According to DFT-PBEsol, the band of the symmetric Si-N stretch of N bonded to Hf and two Si (mixed with the Si-N stretch of NH bonded to Hf and Si; one mode per cell) at the reacting site after the step N-H* + N-Hf(NH2)3* → (N)2Hf(NH2)2* + NH3 (earlier: HfCl4 binds at N-H and loses Cl as HCl, then NH3 replaces the grafted group's Cl with NH2, releasing HCl (three times)) on β-Si3N4(0001) with surface densities of 6.0 nm⁻² for NH2 and 6.0 nm⁻² for NH (supercell cross-section 1.5 nm²) (remark: such values missed their lab check in r2SCAN+rVV10; the product may have lower forms) has an ω_harm of 810 cm^-1.

According to binary-encounter-Bethe (BEB) theory on G0W0 levels//ωB97X-D3(BJ), gaseous GaCl2(NMe3) (name: dichloro(trimethylamine)gallium) (remark: this method missed its lab check) has a peak electron-impact TICS of 21.2 Å².

At the r2SCAN molecular dynamics level, a recoiling Ga atom in InGaAs2 (CuAu-ordered zinc blende structure, bonded to 4 As, 144-atom cell at 0 K, kicked about 3° off [100], 51° from pointing at a bonded neighbour, on a line that passes 1.9 Å from the As atom 4.5 Å ahead, one trajectory after a recoil of 17.2 eV) shows a distance of the primary knock-on atom (PKA) from its initial position at 6.22 fs of 0.43 angstrom, a distance of the primary knock-on atom (PKA) from its initial position at 7.89 fs of 0.54 angstrom, a distance of the primary knock-on atom (PKA) from its initial position at 11.29 fs of 0.76 angstrom, a distance of the primary knock-on atom (PKA) from its initial position at 18.45 fs of 1.21 angstrom, a distance of the primary knock-on atom (PKA) from its initial position at 26.06 fs of 1.65 angstrom and a distance of the primary knock-on atom (PKA) from its initial position at 39.85 fs of 2.44 angstrom.

At the PBE0-D3(BJ)//ωB97X-D3(BJ) level, the gas-phase dissociative electron attachment e⁻ + Pt(OH)(dmap) → Pt(dmap)⁻ (rearranged) + OH (dmap: 1-dimethylamino-2-propoxo) (remark: not checked against measurements) shows a thermodynamic threshold energy at 0 K of 2.73 eV.

At the r2SCAN ΔSCF on r2SCAN+rVV10 geometries level, a C atom (in CO; bonded to O, and to N and Si of the surface) of reacted CO (turned into CH2NO (with NH2 from the slab, on Si)) on a-Si2N2O carrying 1.7 NH2, 3.4 OH and 3.4 NH groups per square nanometre (surface coverage 0.85 nm⁻²) (remark: not checked against measurements; one small patch, and a learned potential made the glass; the surface is metastable, as it has a lower form; other products may be lower) shows an initial-state contribution to the carbon 1s chemical shift from carbon bonded to oxygen in CO vapour of -0.56 eV.

According to DFT-HSE06, the Sc_{Hf}–W_{Hf} pair in monoclinic HfO2 (charge +2, spin 1/2, about C1 symmetry, nucleus: Hf with 7 O at 2.04 to 2.25 Å, 2.25 Å from the atom with the most spin) (remark: the isotropic part lacks core polarization) has a Hf-177 isotropic HFCC of -13.2 MHz and a ¹⁷⁷Hf anisotropic hyperfine parameter b (A∥ = a + 2b) of -0.59 MHz.

According to DFT-r2SCAN, Ge at an Nb site in a-Ni60Nb40 (averaged over sites) (remark: a learned potential made the glass) has a Bader partial charge of germanium of -0.41 e, a Bader volume of Ge of 16.9 Å^3, a magnetic moment of Ge of 0 μB and a dNN of Ge of 2.50 angstrom.

At the HSE06 on r2SCAN geometries level, an O atom (bonded to 1 In and 3 Ga; 3.99 Å from the defect) at an O vacancy (charge +2; the missing O was bonded to 2 In and 2 Ga; nearest metals Ga at 2.2 Å, In at 2.4 Å, In at 2.5 Å, Ga at 3.0 Å and Ga at 3.3 Å) in amorphous InGaZnO_x (In/Ga/Zn molar ratio 2/3/1) (remark: such values missed their lab check; a learned potential made the glass) shows a C_Q(¹⁷O) of 3.08 MHz.

At the RPBE on rescaled r2SCAN geometries level, one F atom captured by the V monovacancy in VN (P-6m2) (F coordination: 2 V + 4 N, incl. E_f of the V vacancy, μ_F from F2(g), μ_V from elemental V) (remark: not checked against measurements) shows a dissolution energy neglecting zero-point vibrations of 4.16 eV and a dissolution energy with r2SCAN zero-point correction of 4.23 eV.

At the r2SCAN molecular dynamics level, the recoil ejection of F from the surface of clean Ge(100)-p(2×2) (buckled dimers) + 1.6 HF/nm² (single recoil event of 5.227 eV, outermost F knocked outward at 0° to the surface normal, 1 F-Ge bond to the substrate, 1.28 nm² supercell at 0 K) shows a local magnetic moment in the atomic spheres of the F at 7.75 fs of 0.00 μB, a local magnetic moment in the atomic spheres of the F at 16.65 fs of 0.00 μB, a local magnetic moment in the atomic spheres of the F at 27.15 fs of 0.34 μB, a local magnetic moment in the atomic spheres of the F at 40.65 fs of 0.46 μB and a local magnetic moment in the atomic spheres of the F at 55.65 fs of 0.51 μB.

According to DFT-HSE06, an As dangling bond on an As–As pair whose other back-bonds go to two Ga, near the Al2O3/As-terminated GaAs(001) interface (1.6 Å into the GaAs from interface 2, the lower As-terminated (001) face of GaAs against Al2O3, total charge 0, reaction: As-H + H′2 → As-H′ + HH′) (remark: one path at one site in one model; an end point may not be fully relaxed; the path dips below its start; the path dips below its end; not checked against measurements) has an EFS − EIS of 0.00 eV.

At the LAK on r2SCAN geometries level, an O atom (bonded to 2 In and 2 Ga; 3.03 Å from the defect) at an O vacancy (charge +2; the missing O was bonded to 2 Ga; nearest metals Ga at 1.9 Å, Ga at 2.7 Å, Ga at 2.8 Å, In at 2.8 Å and Ga at 3.1 Å) in amorphous oxide of In and Ga in the atomic ratio 1:2 (remark: such values missed their lab check; a learned potential made the glass) shows a C_Q(¹⁷O) of -3.43 MHz.

At the rev-vdW-DF2 level, the band of the skeletal bend at CH bonded to two C and Ir (mixed with the antisymmetric Ir-C stretch of CH bonded to two C and Ir; the 3rd highest in wavenumber of 4 such; one mode per cell) at the reacting site after the step RuCp2 → Ru(C5H5)* + C5H5* on clean Ir(111) surface (supercell cross-section 1.0 nm²) (remark: not checked against measurements; the product may have lower forms) shows an infrared intensity per cell for polarization perpendicular to the surface of 0.0 km/mol.

At the DFT-r2SCAN level, the C_{O}–Mg_{Al} pair in α-Al2O3 (ground-state configuration in each charge state) (remark: not checked against measurements) shows a lowest principal elastic dipole moment at charge +1 and EF = Ev (positive sign: defect expands the lattice) of 6.1 eV, an intermediate principal component of the defect elastic dipole in charge state +1, Fermi energy at the valence-band maximum, positive for a defect that expands the host of 12.3 eV and a largest principal elastic dipole component, q = +1, Fermi level referenced to and set at the VBM (positive sign for lattice dilation) of 22.8 eV.

According to r2SCAN+rVV10, an I atom (bonded to H, and to Ni of the surface) of intact adsorbed HI on bare NiSi(010), in the setting Pnma, whose b is the shortest axis (coverage 0.89 per nm²) (remark: the thin slab distorts; the surface is metastable, as it has a lower form; at best metastable, as a reacted form is lower) has a d(I–H) of 1.64 angstrom, an interatomic distance of the I-Ni bond (adsorbate to substrate) of 2.63 angstrom and a perpendicular height above the outermost heavy atom of the adsorbate-free substrate of 2.7 angstrom.

According to DFT-PBEsol, the band of the bend of CH bonded to two C and Hf (the 5th highest in wavenumber of 6 such; 2 modes per cell) at the reacting site after the step O-H* + (O)2Hf(C5H5)(NMe2)* → (O)3Hf(C5H5)* + HNMe2 (earlier: HfCp(NMe2)3 binds at O-H and loses NMe2 as HNMe2, then the grafted group loses NMe2 as HNMe2 to another O-H) on a-SiO2 (4.1 OH/nm²) (supercell cross-section 1.5 nm²) (remark: such values missed their lab check in r2SCAN+rVV10; one small patch, and a learned potential made the glass; the product may have lower forms) has a harmonic freq. (intensity-weighted avg.) of 892 cm^-1.

At the DFT-r2SCAN level, an extra Ir atom in porous organosilicate glass (SiCOH) with two methyl groups to three Si (charge -1, mean over cells' lowest sites) (remark: the glass is a bond-switching model) shows a Bader partial charge of iridium of -0.57 e and a net spin magnetization of 0.0 μB.

According to RPBE//rev-vdW-DF2, H loss from SiH3CH3* to give SiH2CH3* and H* on the Si-terminated (110) facet of Mo3Si already carrying 17.7 F adatoms per nm² (cell cross-section 1.35 nm^2) (remark: the surface itself rearranges; the layer rearranges into a higher form than its reference, and a lower one may exist; it binds differently on the clean surface) has a ΔETS relative to the clean surface (gas-phase reference for both) of 3.71 eV.

At the G0W0@ωB97X-D3(BJ)//ωB97X-D3(BJ) level, gaseous PbCl (name: lead monochloride) (remark: not checked against measurements) shows an ionisation energy of occupied level 1, counted from the highest, degenerate levels grouped of 7.0 eV, an ionisation energy of occupied level 2, counted from the highest, degenerate levels grouped of 10.9 eV, an ionisation energy of occupied level 3, counted from the highest, degenerate levels grouped of 11.0 eV, an ionisation energy of occupied level 4, counted from the highest, degenerate levels grouped of 11.2 eV, an ionisation energy of occupied level 5, counted from the highest, degenerate levels grouped of 15.7 eV and an ionisation energy of occupied level 6, counted from the highest, degenerate levels grouped of 16.4 eV.

According to transition-state theory on RPBE with r2SCAN+rVV10's prefactor, a single Co adatom on Ag(111) under 1.5% of biaxial compression (remark: not checked against measurements; only a scale, as the barrier is under 3 kT) has an adatom hop rate per path along the easy diffusion direction at 25 °C of 3.8e+11 s⁻¹, an adatom hop rate per path along the easy diffusion direction at 100 °C of 5.3e+11 s⁻¹, an adatom hop rate per path along the easy diffusion direction at 250 °C of 7.9e+11 s⁻¹ and an adatom hop rate per path along the easy diffusion direction at 400 °C of 9.8e+11 s⁻¹.

According to PBEsol + harmonic transition-state theory on rescaled r2SCAN geometries and vibrations, S migration by the interstitial mechanism in TaN (P-6m2) (at rest S takes a site of N and pushes that atom out, in the fastest direction, within the (001) plane) (remark: not checked against measurements; the small cell strains the interstitial, raising its energy; the small cell strains the saddle, raising its energy; a lower path may have been missed; most of the impurity would be trapped at vacancies, so a measured diffusivity would be lower) has a log₁₀ D (D in m²/s) at 100 °C of -66.8, a log₁₀ D (D in m²/s) at 400 °C of -40.1, a log₁₀ D (D in m²/s) at 800 °C of -27.7, an activation energy for diffusion from the Arrhenius slope at 400 °C of 4.44 eV and a log₁₀[D₀/(m² s⁻¹)] at 400 °C of -6.9.

According to HSE06-D3(BJ)//r2SCAN+rVV10, the reaction Al(CO)* + 3 F* → Al vacancy + AlF3(CO)(g) at a top Al atom (originally bonded to 5 F) on amorphous AlF3 (1.39 nm² cell) (remark: not checked against measurements; a state may be metastable; one site of one small amorphous model) has an energy to desorb the etch product of 3.36 eV.

According to transition-state theory with Eckart tunneling on ωB97M-V//ωB97X-D3(BJ), the gas-phase protolysis Rh(CH2CHCHCH2)Cp + CH3C(O)OH → Rh(CH2CHCHCH2)(CH3C(O)O) + CpH (remark: this method missed its lab check on rates) has a log10 of the ratio of reaction rate to collision rate at 100 °C in the high-pressure limit of -22.0, a log10 of the ratio of reaction rate to collision rate at 200 °C in the high-pressure limit of -18.7, a log10 of the ratio of reaction rate to collision rate at 300 °C in the high-pressure limit of -16.5 and a log10 of the ratio of reaction rate to collision rate at 400 °C in the high-pressure limit of -14.9.

At the DFT-HSE06 level, a Si dangling bond (backed by two N and one O) with added CH3 near the interface of Si4O5N2 on Si(001) (1.9 Å into the amorphous Si4O5N2 from interface 1) (remark: one site in one model) shows a total spin magnetization in charge state 0 of 0.00 μB.